First-principles data

r2SCAN run on CaCoRuAs2 (space group I-4m2) finished: magnetization M = 0.00 μB/atom
r2SCAN+rVV10, from the Fermi surface run on SrCu (space group #194) finished: average plasma frequency = 3.93 eV
r2SCAN run on LiCo2Al4 (space group #123) finished: heat of formation = -0.27 eV per atom
r2SCAN+rVV10 run on Bi2UO6 (space group P-3m1) (remark: without LO-TO splitting) finished: maximum zone-center phonon frequency (no LO-TO splitting) = 643 cm^-1
r2SCAN+rVV10 run on mercurous tellurite (space group #28) finished: magnetization M = 0.00 μB/atom
r2SCAN run on CaGaAlSi2 (space group #156) finished: mean atomic volume = 21.0 Å^3/atom
r2SCAN run on KLu2Au3 (space group P4/mmm) finished: heat of formation = -0.69 eV per atom
r2SCAN+rVV10 run on ZnAlSbTe (space group #31) finished: heat of formation = -0.38 eV per atom
r2SCAN+rVV10 run on KLi2Cu3As2 (space group #166) finished: ρ = 4.64 g/cm³, E_compound − E_competing phases = 59 meV atom⁻¹, E_coh per atom = 3.23 eV per atom, D(E_F) = 0.25 per eV per atom
r2SCAN+rVV10 run on NbSeS3 (space group #2) finished: magnetization M = 0.00 μB/atom
r2SCAN with the coupling to phonons run on Li2MgTl (space group #216) finished: linear specific heat coefficient at the r2SCAN level = 3.60 mJ/(mol K²)
r2SCAN run on CaPd2Si2 (space group #139) finished: mean atomic volume = 17.4 Å^3/atom